r²SCAN predicts that SnCaSr in Pnma has a lattice thermal conductivity along the a axis at 300 K from the Boltzmann transport equation with r2SCAN of 1.87 W m-1 K-1, a b-axis lattice thermal conductivity at 300 K from the Boltzmann transport equation with r2SCAN of 2.22 W m-1 K-1, a c-axis lattice thermal conductivity at 300 K from the Boltzmann transport equation with r2SCAN of 1.97 W m-1 K-1, a phonon MFP at 50% of cumulative κL at 300 K from the Boltzmann transport equation with r2SCAN of 25.6 nm, a Tr(κL)/3 of the isotopically pure material at 300 K (BTE, r2SCAN functional) of 2.05 W m-1 K-1 and a τ_4ph⁻¹/τ_tot⁻¹ for heat-carrying modes (r2SCAN-BTE, T = 300 K) of 12.0 %.

HSE gives GaGeO3 in P-31m a calculated smallest valence-to-conduction band separation at the same k-point of 4.00 eV, a ρ_calc of 5.08 g cm⁻³ and a formation energy ΔEcp relative to the most competing phases of 33 meV/atom.